According to PBEsol, InHf4 in Immm, orthorhombic has a ΔHf of -0.09 eV per atom.